Compound	Symmetry	Functional	Bulk modulus K [GPa]
Ti9O17	No. 63	r²SCAN	187
BaSc7Sb4S4	No. 47	PBEsol	78
SrRuO4	No. 141	r²SCAN	65
IrIn3	No. 82	r²SCAN	96
X1-Gd2SiO5	-	r²SCAN+rVV10	144
KNbO2	No. 194	r²SCAN+rVV10	159
SnCN2	R-3m	r²SCAN+rVV10	65
K2Ta5N8	No. 10	r²SCAN	182